First-principles data

Crystal & System & Theory & Remark & Result \\
\hline
N on O's site in a stack of monoclinic HfO2(010) between Mo(110) electrodes & 1.4 Å from the electrode's outer plane at interface 1, at a site bonded to 2 Hf + 2 Mo, 9.4×10¹³ per cm² & HSE06 & one site in one model & number of Bader electrons that the electrode gains from the defect -0.26; Bader charge of the N atom -1.63 e \\
Mo on Al's site in a stack of amorphous Al2O3 between Mo(110) electrodes with 6.2 more O per nm² & 1.9 Å from the outer electrode plane, interface 1, nearest neighbours 5 O, 8.9×10¹³ per cm² & r2SCAN & one site in one model; includes another atom's leaving its site & number of Bader electrons that the electrode gains from the defect -0.27; length of the Mo atom's shortest bond, to O 2.03 Å; Bader charge of the Mo atom 1.27 e \\
N replacing O in the TiN(001)/m-HfO₂(010)/TiN(001) MIM stack & distance to the outermost electrode plane 2.1 Å, interface 1, neighbours: 3 Hf, 1 Ti, sheet density 9.4×10¹³ cm⁻² & r2SCAN & one site in one model; includes another atom's leaving its site & number of Bader electrons that the electrode gains from the defect -0.36; length of the N atom's shortest bond, to Ti 1.9 Å; Bader charge of the N atom -1.57 e \\
oxygen vacancy defect in an amorphous Al₂O₃ capacitor with top and bottom TaN(001) electrodes and 4.8 more oxygen atoms per nm² & 5.7 angstrom from the electrode's outer atomic plane at interface no. 2, inside non-crystalline Al₂O₃, bonding partners 3 Al, 8.0×10¹³ per square centimetre & HSE06 & one site in one model; unstable Bader basins & number of Bader electrons that the electrode gains from the defect 0.00 \\
substitutional F_O in the a-SiO₂-based stack between W(110) electrodes, O excess 1.8 nm⁻² & distance to the outermost electrode plane 3.0 Å, interface 1, neighbours: 1 Si, 2 W, sheet density 8.8×10¹³ cm⁻² & HSE06 & one site in one model; the defect moves or rebonds away from this site & number of Bader electrons that the electrode gains from the defect 0.59; Bader charge of the F atom -0.89 e \\
N-for-O substitution in the TiN(001)/a-Ta₂O₅/TiN(001) stack (excess O: 5.2 nm⁻²) & distance to the outermost electrode plane 2.0 Å, interface 1, neighbours: 1 Ta, 1 Ti, sheet density 8.6×10¹³ cm⁻² & r2SCAN & one site in one model & number of Bader electrons that the electrode gains from the defect -0.20; length of the N atom's shortest bond, to Ti 1.77 Å; Bader charge of the N atom -1.30 e \\
Cl on O's site in a stack of monoclinic HfO2(001) between TaN(001) electrodes & 2.2 Å from the electrode's outer plane at interface 1, at a site bonded to 2 Hf + 1 Ta, 7.5×10¹³ per cm² & HSE06 & one site in one model & number of Bader electrons that the electrode gains from the defect 0.27; Bader charge of the Cl atom -0.76 e \\
interstitial H in a stack of amorphous SiO₂ sandwiched between Mo(110) electrodes, with an excess of 1.8 O per nm² & 1.0 Å from the outermost atomic plane of the electrode at interface 1, 8.9×10¹³ cm⁻² & HSE06 & one site in one model & number of Bader electrons that the electrode gains from the defect -0.43; Bader charge of the H atom -0.46 e \\
interstitial O in a stack of orthorhombic Hf0.5Zr0.5O2 between TiN(111) electrodes with 5.6 more O per nm² & 5.5 Å from the electrode's outer plane at interface 1, in the orthorhombic Hf0.5Zr0.5O2, 6.3×10¹³ per cm² & LAK & one site in one model & number of Bader electrons that the electrode gains from the defect -0.82; Bader charge of the O atom -1.30 e \\
an O vacancy in a stack of amorphous Al2O3 between Ru(0001) electrodes & 2.2 Å from the electrode's outer plane at interface 2, at a site bonded to 2 Al + 1 Ru, 10.5×10¹³ per cm² & PBEsol & one site in one model & number of Bader electrons that the electrode gains from the defect 1.18 \\
oxygen vacancy defect in an amorphous ZrO₂ capacitor with top and bottom TiN(001) electrodes and 5.2 more oxygen atoms per nm² & distance to the outermost electrode plane 1.9 Å, interface 1, neighbours: 1 Ti, 2 Zr, sheet density 8.6×10¹³ cm⁻² & PBEsol & one site in one model; only metastable here & number of Bader electrons that the electrode gains from the defect 0.76 \\
interstitial O in a stack of monoclinic HfO2(010) between W(110) electrodes with 5.6 more O per nm² & 1.5 Å from the outermost atomic plane of the electrode at interface 1, 9.4×10¹³ cm⁻² & PBEsol & one site in one model & number of Bader electrons that the electrode gains from the defect -0.95; Bader charge of the O atom -1.16 e \\
interstitial H in a stack of amorphous HfO2 between Pt(111) electrodes & 8.9 Å from the electrode's outer plane at interface 1, in the amorphous HfO2, 9.9×10¹³ per cm² & r2SCAN & one site in one model & number of Bader electrons that the electrode gains from the defect 0.44; Bader charge of the H atom 0.58 e; length of the H atom's shortest bond, to O 0.970 Å \\
interstitial O in a stack of monoclinic HfO₂(001) sandwiched between TaC(001) electrodes & 2.6 Å from the outermost atomic plane of the electrode at interface 1, 7.5×10¹³ cm⁻² & PBEsol & one site in one model; the defect moves or rebonds away from this site & number of Bader electrons that the electrode gains from the defect -0.85; Bader charge of the O atom -1.20 e \\
O_i in an amorphous-SiO₂ stack bounded by Ru(0001) electrodes, with 1.1 more O atoms per nm² & 1.1 Å from the outermost atomic plane of the electrode at interface 2, 10.5×10¹³ cm⁻² & HSE06 & one site in one model; run without spin & number of Bader electrons that the electrode gains from the defect -0.87; Bader charge of the O atom -0.92 e \\
F at the position of one O atom in amorphous Al₂O₃ between W(110) electrodes & distance to the outermost electrode plane 1.9 Å, interface 1, neighbours: 1 Al, 3 W, sheet density 8.8×10¹³ cm⁻² & r2SCAN & one site in one model; unstable Bader basins & number of Bader electrons that the electrode gains from the defect 0.38; Bader charge of the F atom -0.88 e \\